Simulation summary

Crystal & Space group & System & Functional & Surface energy [J/m2] & experiment \\
\hline
(010) InAlN2 surface & Pna21, #33 & - & r2SCAN & 1.95 & - \\
(111) NiCuAl surface & P4mm, #99 & ISPIN = 1 & r2SCAN & 1.85 & - \\
HfZrN2 & P4/mmm & (210) surface & r2SCAN & 2.11 & - \\
(103) Y2AlGe2Si surface & Pnma, #62 & - & r2SCAN & 0.98 & - \\
(20-21) Sr2Au6Ge3 surface & P-62m, #189 & - & r2SCAN & 0.79 & - \\
(1-11) HgC4F6 surface & P-1, #2 & - & r2SCAN+rVV10 & 0.15 & - \\
(221) titanium(IV) oxide-II surface & - & - & r2SCAN & 1.18 & TiO2 (rutile, P42/mnm): mean surface energy 2.2 J/m² (anhydrous surface) \\
(001) La5Sb4Te surface & Immm, #71 & - & r2SCAN+rVV10 & 0.89 & - \\